DFT results

Compound	Space group	System	Functional	Remark	Result
B2 CaCd	Pm-3m	spin-orbit: if heavy	r2SCAN	-	lowest principal value of ρe-ph at room temperature from r2SCAN with any correction for spin-orbit interaction 10.79 micro-ohm cm; resistivity anisotropy ρ_max/ρ_min (r2SCAN, with any spin-orbit correction) 1.00; phonon contribution to the resistivity at 77 K from Ziman's formula with the r2SCAN functional and any spin-orbit coupling (SOC) correction 2.35 micro-ohm cm; (1/ρ)(dρ/dT) of the phonon-limited resistivity at room temperature in r2SCAN with any SOC correction 0.343 % per K; τ_Drude(300 K) 10.8 fs; r2SCAN plasma frequency 6.48 eV
Mn8Rh	I4/mmm	-	r2SCAN	-	modulus of rigidity (G) 51 GPa; modulus of elasticity in tension 129 GPa
Hf3Ta2B6	Cmmm	-	r2SCAN	-	mean atomic volume 11.4 Å^3/atom
LiNaO4Zn3	Cm, No. 8	-	r2SCAN	-	computed band gap 1.94 eV
ε-Hf3N2	-	-	r²SCAN, harmonic	-	phonon cutoff frequency from r2SCAN 540 1/cm; lowest r2SCAN phonon frequency at zone-boundary points q = G/2 (negative if imaginary) 58 1/cm; upper bound of the lowest-frequency phonon gap divided by its lower bound (r²SCAN calculation, 1 without a gap) 2.118
MgCd2Te3	Cc	-	Boltzmann equation in r²SCAN+rVV10	-	lattice thermal conductivity anisotropy ratio κ_max/κ_min at room temperature (BTE, r2SCAN) 1.12; smallest eigenvalue of the κL tensor at room temperature (r2SCAN-BTE) 3.30 W m⁻¹ K⁻¹; average phonon linewidth-to-frequency ratio at room temperature from the Boltzmann transport equation with r2SCAN 1.78 %; isotropically averaged lattice contribution to the thermal conductivity at room temperature (vdW-corrected r2SCAN) 3.48 W m⁻¹ K⁻¹
Ba2Ca2OP2	I4/mmm, No. 139	-	HSE06	-	computed band gap 1.14 eV
PSr	P-62m, No. 189	-	r2SCAN	-	mass density 3.46 g/cm³; ΔE vs. competing phases -26 meV atom⁻¹; cohesion energy 3.84 eV per atom
BeGa2O4	Pnma, No. 62	-	r²SCAN+U	-	mass density 5.59 g/cm³; ΔE vs. competing phases 7 meV atom⁻¹
Tb5Te6	C2/m	-	phonons alone in r²SCAN, at 300 K	-	r2SCAN electron mean free path at room temperature 6.1 nm
MgB2O4	Pbcn	-	r²SCAN+rVV10	-	mass density 2.74 g/cm³; ΔE vs. competing phases 64 meV atom⁻¹; cohesion energy 6.39 eV per atom
Ge2MgMnO6	C2/c, No. 15	temperature: 300, mass of: Mn, mass: 24.3	Boltzmann equation in the hybrid HSE06, with Mn's mass set to 24.3	without scattering by spins	BTE-calculated LTC along the b axis at room temperature using the HSE06 hybrid functional with one element assigned a different mass 5.57 W m⁻¹ K⁻¹; κph parallel to c at room temperature from the Peierls–Boltzmann equation at the HSE06 level, with one element assigned a different mass 8.79 W m⁻¹ K⁻¹
Hf3P	P42/n	(111) surface	r2SCAN	-	surface energy 2.03 J m-2
Ba6O8Th(1 0 0) slab	Fm-3m, No. 225	-	r2SCAN	-	surface energy 0.48 J m-2
O14Pb5Ti5	P1, No. 1	-	Boltzmann equation in r²SCAN+U	-	proportion of κ_lat due to intermode phonon tunnelling at room temperature (Boltzmann transport, r²SCAN+U) 38.12 %; lattice thermal conductivity anisotropy κ_max/κ_min at room temperature (r2SCAN+U, BTE) 1.90; minimum over directions of the lattice thermal conductivity κl at room temperature from Boltzmann transport using r2SCAN with a Hubbard U correction 1.36 W m⁻¹ K⁻¹; mean relative phonon linewidth at room temperature (BTE, r2SCAN+U) 5.14 %; average lattice thermal conductivity at room temperature from the Boltzmann transport equation with r2SCAN+U 2.06 W m⁻¹ K⁻¹
Sb4Te2Se	R-3m	-	Meep, on r²SCAN+rVV10	-	extinction ratio of the wire-grid polarizer at 248 nm 14.8 dB; TM transmittance of the wire grid at 248 nm 44 %
GeTe4Zr	Cmc21, No. 36	-	vdW-DF-cx	-	computed smallest direct band-gap energy Eg,dir 0.21 eV
Sc2TeS2	Fddd	(012) surface	r2SCAN	-	surface energy 0.49 J m-2
Zn3BeS4	R3m	-	r²SCANh	-	computed band gap 3.84 eV
MoSc2	Cmcm, No. 63	-	r2SCAN	-	intermediate principal plasma energy normalized to the largest 0.88; solar absorptivity of a planar surface 44 %; visible light transmittance of a film 10 nm thick 24 %; negative of the ratio of the real to the imaginary part of the permittivity at 633 nm 0.00; reflectance at 633 nm 49 %; reflectance difference between polarizations at 633 nm 9 points
NYZr	P-6m2, No. 187	-	r2SCAN	-	ΔEf -1.19 eV per atom
Mg3Mo4Na2O16(0 1 0) slab	P1, No. 1	-	r2SCAN	-	surface energy 0.46 J m-2
CdNi2TeO6	R3	-	r²SCAN+U, with HSE06's ε∞	-	static dielectric constant 10.2
AsCrSe3	C2/m, No. 12	-	Boltzmann equation in r²SCAN+rVV10	without scattering by spins	lattice thermal conductivity anisotropy ratio κ_max/κ_min at room temperature (BTE, r2SCAN) 6.32; vdW-corrected r2SCAN phonon thermal conductivity κph in the direction of poorest heat conduction at room temperature 0.89 W m⁻¹ K⁻¹; r2SCAN BTE lattice thermal conductivity at room temperature, averaged over x, y and z 3.98 W m⁻¹ K⁻¹